Compound & Symmetry & System & Method & Remark & Result \\
\hline
gaseous Al(SiH3)Cl⁺ & - & singlet, cation of: chloro(silyl)aluminium & ωB97X-D3(BJ) & - & zero-point energy 0.729 eV; ω$_{min}$ (harmonic) 99 cm-1; harmonic wavenumber of the highest-frequency mode 2320 cm-1 \\
CH$_3$CH$_2$C(O)CCCHCHCH(a) → CH$_3$CH$_2$C(O)CCCHCHC(a) + H(a) on the Mo(321) facet & - & - & harmonic transition-state theory on rev-vdW-DF2 & this method missed its lab check on barriers & log10 k$_{fwd}$ (s⁻¹) at 200 °C 7.5; log10 k$_{fwd}$ (s⁻¹) at 300 °C 8.5; log10 k$_{fwd}$ (s⁻¹) at 400 °C 9.1; log10 k$_b$ (s⁻¹ per site, unit coverages) at 300 °C 3.0 \\
polar orthorhombic (Pca21) HfO2 with V on 3.12% of the cation sites and N on 1.56% of the anion sites & - & stress-free, one quasi-random Hf31VO63N cell, single domain, axis 1 the long one and 3 along the polarization as counted from fluorite & DFT (PBEsol) & not checked against measurements & C11 334 GPa; C22 376 GPa; C33 375 GPa; C23 116 GPa; C13 92 GPa; C12 120 GPa \\
SrTiO$_3$–CaHfO$_3$ perovskite superlattice with (111) orientation & - & 3 and 1 cation planes in turn, stress-free, space group R3, pseudocubic axes a ≤ b ≤ c, single domain at 0 K and fixed strain & r²SCAN+rVV10 with PBEsol's Born charges and ε∞ & this method missed its lab check; the cell is polar, so this may be a frozen ferroelectric's response; omits the quantum motion that keeps real SrTiO3 non-polar & out-of-plane dielectric constant between fields of ±1 MV/cm 72.3; polarization induced by 1 MV/cm (normal to the layers, in the stiffer sense) 5.35 μC/cm²; energy density stored at 1 MV/cm (normal to the layers, in the stiffer sense) 2.58 J/cm³; polarization induced by 1 MV/cm (normal to the layers, in the softer sense) 7.28 μC/cm²; energy density stored at 1 MV/cm (normal to the layers, in the softer sense) 3.87 J/cm³ \\
HfO$_2$(-111) (monoclinic, hydroxylated, 2.3 terminal OH nm⁻² + 2.3 bridging OH nm⁻²) & - & C atom (in C2H3O2; bonded to 2 O and C) of reacted acetic acid (split into C2H3O2 (on Hf) and H (on O)), θ = 0.76 nm⁻² & r²SCAN on r²SCAN+rVV10 geometries & other products may be lower; less sure, as electrons probably drifted into a level that the hole pulls down & final-state Bader charge of C, including the core-hole charge 0.48 e; Bader electrons gained by the adsorbate upon core-hole creation (overestimates the charge transfer) 0.28 \\
amorphous SiBCN with 8% H (modelled as Si28B24N54C8H10) & - & one N2 molecule & r²SCAN+rVV10 & not checked against measurements; the glass is a bond-switching model; for the intact gas, which may also react with the glass; in some cells what the saddle joins is unconfirmed, or the top is approximate, as no saddle converged, or counted from a lower form of the glass & median E$_a$ for permeation (highest transition state on the easiest route through the glass vs. the free gas, n = 5 cells) 1.29 eV; median ZPE-corrected permeation barrier over 5 cells, from the free gas to the highest point of the easiest path through the amorphous network 1.35 eV \\
alpha-quartz SiO$_2$ & - & vacant silicon site next to the hydrogen interstitial (Va$_{Si}$–H$_{i}$), charge -1, C1 symmetry, local vibrational mode: the 3rd highest of 3, mainly a stretch of O-O, in a phonon gap & RPBE at r²SCAN's lattice & its lab check passed, but had no case like this; may depend on the cell's size and k-points & harmonic frequency ω 898 cm-1 \\
an isolated pair of neutral Cu and Se atoms & - & lowest electronic state found, relative to the separate atoms & scalar-relativistic LDA & not checked against measurements & interaction potential at an internuclear distance of 0.6 Å 858.7 eV; interaction potential at an internuclear distance of 0.7 Å 499.2 eV; interaction potential at an internuclear distance of 0.8 Å 287.5 eV; interaction potential at an internuclear distance of 0.9 Å 164.0 eV; interaction potential at an internuclear distance of 1 Å 96.02 eV; interaction potential at an internuclear distance of 1.1 Å 57.57 eV \\
[Pt(C$_3$H$_4$N$_2$)(H$_2$O)$_3$]²⁺(aq) & - & square planar, singlet, ligand bound by 1 ring N, protonated at ring N; ligand, in any protonation state: pyrazole & ωB97M-V/SMD//B3LYP-D4 with no outer waters & - & HOMO eigenvalue -9.772 eV; LUMO energy level (E$_{LUMO}$, potentially a diffuse state) 0.220 eV; continuum-model energy of solvation -878.0 kJ/mol; dipole moment about the center of mass 7.11 D \\
gas-phase dissociative ionization e⁻ + SiMe3(iPr) → SiMe2(iPr) + CH3⁺ + 2 e⁻ & - & - & CCSD(T)//ωB97X-D3(BJ) & not checked against measurements & thermochemical threshold at 0 K 13.75 eV \\
TMA adsorbed on Si(100)-(2×1) with one F on each dimer atom & - & coverage 0.85 per nm², reacted: split into AlC2H6F (with F from the surface, on F) and CH3 (on Si), 1 Al-C bond opened & rev-vdW-DF2//r²SCAN+rVV10 & not checked against measurements; counts from the monomer, though the vapour can be largely dimers; other products may be lower & E$_{ads}$ for reactive adsorption from the gas phase (negative if exothermic) -2.09 eV \\
SiI2CH3 adsorbed on Si-terminated ZrSi2(021) (axes c < a < b) & - & - & optB88-vdW//rev-vdW-DF2 & the same calculation in rev-vdW-DF2 missed its lab check & formation energy (gas-phase reference states: CH$_4$, SiH$_4$, HI, H$_2$) -2.69 eV \\
a-InGaZnO$_4$ (cooling rate 3 K/ps) & - & O atom (bonded to 1 In, 1 Ga and 1 Zn at 1.87 to 2.12 Å), melt-quench model no. 3, without defects & r²SCAN with semicore states & such values missed their lab check; a learned potential made the glass & ¹⁷O quadrupole coupling constant (C_Q) 3.37 MHz \\
β-Si3N4 & P63/m & S migration by the vacancy mechanism, path: the lowest for long-range travel, on N's site, paired with a vacancy of N, charge +2 & r2SCAN meta-GGA & a rival form or path lies close; it may have changed its form; not checked against measurements & E$_m$ at -2% biaxial (001) in-plane strain 5.685 eV \\
tetragonal MoSi$_2$ & I4/mmm & freestanding (110) thin film (t = 0.91 nm), conduction along [1-10] at 300 K, 4 atomic planes thick & PBEsol + non-self-consistent spin-orbit coupling on rescaled r²SCAN geometries & not checked against measurements & Sharvin conductance per unit width 5.38 G₀/nm; G$_{ballistic}$/A 0.461 ×10¹⁵ S/m²; ballistic conductance per unit area normalised by its bulk value 3.81; electrical conductivity normalized to the bulk value for the same constant relaxation time 3.02 \\
gas-phase dissociation BH2(OSiMe3) → BH2 + OSiMe3 & - & - & B2GP-PLYP-D3(BJ)//ωB97X-D3(BJ) & not checked against measurements & 0 K bond dissociation energy 6.54 eV \\
Ge-doped t-ZrO$_2$ (P42/nmc, 12.5% Ge on cation sites) & - & zero stress, one Zr$_{28}$Ge$_4$O$_{64}$ special quasirandom structure (SQS) & r2SCAN meta-GGA & the same calculation in r2SCAN+rVV10 missed its lab check; the tetragonal cell is distorted, and is tetragonal only on average & average clamped static dielectric constant 39.0; lowest principal clamped static permittivity ε^S 19.0; middle eigenvalue of the static dielectric tensor at fixed strain 42.1; highest principal component of the static clamped-strain permittivity 55.7 \\
W ad-cluster of 5 atoms on Ag(111) & - & not reacted with the substrate & r²SCAN+rVV10 & this method missed its lab check; rests on an intact structure that is metastable against reacting with the surface & energy of the heaped or upright form less the flat-lying form -1.58 eV \\
isolated system of one neutral bromine atom and one neutral strontium atom & - & lowest electronic state obtained, classical binary collision, repulsive part of the potential only, strontium on bromine at rest, incident energy in the lab frame & scalar-relativistic r²SCAN & not checked against measurements & cross-section for nuclear stopping at an energy of 210 eV 522 eV Å²; cross-section for nuclear stopping at an energy of 629 eV 924 eV Å²; cross-section for nuclear stopping at an energy of 2097 eV 1580 eV Å²; cross-section for nuclear stopping at an energy of 6290 eV 2510 eV Å² \\
bare TiN(100) surface & - & reaction Mo(PhEt)2 → Mo(PhEt)* + PhEt* (Mo(PhEt)2 = bis(ethylbenzene)molybdenum) at a full inhibitor layer of butanal (bound by butanal → C4H7O* + ½ H2; 5.6 per nm²), surface cell area 1.78 nm², p = 10 Pa & transition-state theory on optB88-vdW//r²SCAN+rVV10 & not checked against measurements; a structure isn't fully relaxed; a surface atom is drawn up, over an unknown barrier; from a constrained structure, not a true saddle; its electronic state is in doubt; the inhibitors move aside, over an unknown barrier; with estimated vibrations & log k (base 10, k in s⁻¹) for the surface reaction from the adsorbed state at 250 °C -64.4 \\
substitutional Re on the Se site in freestanding 2H-WSe₂ monolayer & - & - & HSE06 hybrid DFT & - & equilibrium charge state at midgap 0.00 e; highest accessible stable charge state q 0.00 e; most negative stable charge state -1 e \\
rutile (TiO$_2$) & - & zinc-on-titanium substitution (Zn$_{Ti}$), charge -2, atom: Ti with 6 O at 1.88 to 2.00 Å, 2.9 Å from the defect & r²SCAN ΔSCF & such values missed their lab check, which had only other elements & Ti 2p BE shift vs. pristine crystal -0.18 eV; initial-state Ti 2p binding-energy shift with respect to the pristine crystal -0.19 eV; core-hole screening component of the titanium 2p XPS chemical shift vs. the defect-free crystal 0.01 eV \\
tetragonal (P42/nmc) Hf$_{0.5}$Zr$_{0.5}$O$_2$:Al with Al at a cation-site fraction of 12.5% and compensating V_O at an O-site fraction of 3.12% & - & zero stress, one Hf$_{14}$Zr$_{14}$Al$_4$O$_{62}$ special quasirandom structure (SQS) & r²SCAN+rVV10 & the tetragonal cell is distorted, and is tetragonal only on average & average AIM (Bader) charge of Al 2.58 e; average AIM (Bader) charge of Hf 2.73 e; average AIM (Bader) charge of Zr 2.69 e; average AIM (Bader) charge of O -1.39 e \\
pristine Cu(111) & - & reaction RuO4 → RuO3* + O* at a full inhibitor layer of pyrrole (bound by pyrrole → C4H4N* + ½ H2; 4.0 per nm²), 1.48 nm² periodic slab model & rev-vdW-DF2//r²SCAN+rVV10 & not checked against measurements; the inhibitors move aside, over an unknown barrier & reaction energy from the separated reactants to the adsorbed products -1.71 eV \\